| Compound | Space group | Functional | Splitting (bipolar) [eV] |
|---|---|---|---|
| monoclinic BaV3O8 | P2_1/m | r2SCAN+U | 0.00 |